Calculated properties

## Mn2 O8 P2 Sr1 (P-1, No. 2)
r2SCAN+U shifted to the HSE06 gap results
refractive index at 589 nm for light polarized at 28° to a: 1.67
principal index of refraction at λ = 589 nm with vibration direction 54° from c: 1.68
refractive index at 589 nm for light polarized at 41° to b: 1.68

## Cl6 Cs1 Cu1 Pu1 (C2, No. 5)
r2SCAN+U+rVV10 results
average QTAIM atomic volume of Cs: 37.5 Å3
average QTAIM atomic volume of Cu: 14.4 Å3
average QTAIM atomic volume of Pu: 18.1 Å3
average QTAIM atomic volume of Cl: 32.5 Å3

## F6 Np1 Rb3 (C2, No. 5)
DFT (r2SCAN) results
formation energy per atom: -3.38 eV atom⁻¹

## Ir1 Sb5 Zr10 (I422, No. 97)
DFT (r2SCAN) results
unscreened Drude plasma energy: 2.10 eV
lowest unscreened intraband plasma energy over electric-field directions: 1.35 eV
lowest plasmon energy: 17.37 eV
LSPR quality factor −ε′/ε″ (λ = 633 nm): 0.19
solar energy absorption of an opaque layer: 45 %
VLT (10 nm film): 34 %

## Au1 N2 Ni6 Zn1 (Fm-3m, No. 225)
DFT (r2SCAN) results
Vzz at the Ni nucleus: 5.18 ×10²¹ V/m²
electric field gradient asymmetry η at the nickel nucleus: 0.52
Ni quadrupolar coupling constant CQ (absolute value): 20.3 MHz
highest zero-field quadrupole resonance frequency of the Ni nuclei: 10.6 MHz
Vzz at the Au nucleus: 0.00 ×10²¹ V/m²
Vzz at the Zn nucleus: 0.00 ×10²¹ V/m²

## I2 N2 Pb1 (C2/m, No. 12)
r2SCAN+rVV10 results
dNN(N–N): 1.09 Å
nearest-neighbour Pb–I distance: 3.23 Å

## F5 Ni1 Pd1 Tl1 (Imma, No. 74)
hybrid DFT (HSE06) results
calculated Eg: 2.43 eV

## Co2 Pt3 Zn1 (P4/mmm, No. 123)
DFT (r2SCAN) results
second-order elastic constant C11: 411 GPa
second-order elastic constant C12: 91.2 GPa
second-order elastic constant C13: 165 GPa
second-order elastic constant C33: 298 GPa
second-order elastic constant C44: 99.8 GPa
second-order elastic constant C66: 46.2 GPa

## Rh5 V2 W1 (Pbam, No. 55)
DFT (r2SCAN) results
σ_abs/V for a small spherical nanoparticle in water at λ = 400–700 nm: 7.7 μm²/μm³
σ_abs/V for a small spherical nanoparticle in water at λ = 700–1350 nm: 2.3 μm²/μm³

## Al1 Fe3 Sc2 (P6_3/mmc, No. 194)
DFT (r2SCAN) results
scandium 3d occupation number per atom: 1.9
EF-referenced center of mass of the occupied Sc 3d partial DOS: -1.50 eV
iron 3d occupation number per atom: 6.8
EF-referenced center of mass of the occupied Fe 3d partial DOS: -2.12 eV
aluminum 3p occupation number per atom: 2.7
EF-referenced center of mass of the occupied Al 3p partial DOS: -2.60 eV

## Ge1 Nb1 Te6 (C2/m, No. 12)
r2SCAN+rVV10 results
Ge 4s PDOS at EF (states/eV/Ge atom): 0.097
Ge 4p PDOS at EF (states/eV/Ge atom): 0.12
Nb 4d PDOS at EF (states/eV/Nb atom): 0.84
Te 5s PDOS at EF (states/eV/Te atom): 0.014
Te 5p PDOS at EF (states/eV/Te atom): 0.36

## B1 O2 Se1 Y1 (Cmc2_1, No. 36)
DFT (r2SCAN) results
second-order elastic constant C44: 46.8 GPa
second-order elastic constant C55: 19.2 GPa
second-order elastic constant C66: 0.8 GPa

## Bi1 I1 Te1 (P3m1, No. 156)
r2SCAN+rVV10 results
Vzz at the I nucleus: 12.3 ×10²¹ V/m²
electric field gradient asymmetry η at the iodine nucleus: 0.00
I quadrupolar coupling constant CQ (absolute value): 205 MHz
highest zero-field quadrupole resonance frequency of the I nuclei: 61.5 MHz

## Mg2 Rh1 Zr1 (P4mm, No. 99)
DFT (r2SCAN) results
width of the hyperbolic region: 0.00 eV
mean ε2 over 800–2500 nm (interband only, no Drude term): 35

## Ag1 La5 Sn3 (P6_3/mcm, No. 193)
DFT (r2SCAN) results
nearest-neighbour La–Ag distance: 3.20 Å
nearest-neighbour La–Sn distance: 3.30 Å
dNN(La–La): 3.46 Å

## Ca2IrCu3Sn4 (P-4m2)
DFT (r2SCAN) results
Vzz at the Ca nucleus: -0.52 ×10²¹ V/m²
electric field gradient asymmetry η at the calcium nucleus: 0.21
Ca quadrupolar coupling constant CQ (absolute value): 0.512 MHz
highest zero-field quadrupole resonance frequency of the Ca nuclei: 0.109 MHz